| Crystal | Space group | Functional | Result |
|---|---|---|---|
| Nb2Mn3Ni | R-3m | r²SCAN | Nb 4d partial density of states at the Fermi level per eV per Nb atom 1.30; Mn 3d partial density of states at the Fermi level per eV per Mn atom 0.70; Ni 3d partial density of states at the Fermi level per eV per Ni atom 0.78 |
| Rb2KAlP2 | Ibam | r²SCAN+rVV10 | electric field gradient V_zz at P -3.75 ×10²¹ V/m²; η_Q(P) 0.01 |
| CsLiCu2I4 | I222 | r²SCAN+rVV10 | distance between the nearest copper and iodine atoms 2.44 angstrom; distance between the nearest lithium and iodine atoms 2.77 angstrom; distance between the nearest cesium and iodine atoms 3.82 angstrom |
| Al3Zn4AuY2 | P-4m2 | r²SCAN | real part of the relative permittivity at 633 nm -0.66; optical dielectric constant (imaginary part, 633 nm) 16 |
| Nb4Rh5Zn | P4/mmm | r²SCAN | R(450 nm) 59 %; R(550 nm) 63 %; R(633 nm) 62 %; R(650 nm) 62 % |
| In2Cu3Ni3 | Pmmm | r²SCAN | ρλ along the worst axis 16.4 ×10⁻¹⁶ Ω m² |
| Fr3KPo2 | P-4m2 | r²SCAN+rVV10 | conduction-band density-of-states effective mass 0.26 m0; effective DOS N_c (T = 300 K) 3.3e+18 cm^-3; energy distance from the lowest conduction band to the next 1.15 eV; hole effective mass m_h* 1.9 m0; hole DOS mass m_dh 1.9 m0; effective density of states in the valence band at 300 K 6.6e+19 cm^-3 |
| PaMg2Li3Se6 | C2/m | HSE | theoretical smallest valence-to-conduction band separation at the same k-point 2.81 eV; theoretical SOC-corrected band gap 2.61 eV; theoretical smallest direct gap including spin–orbit coupling (SOC) 2.64 eV |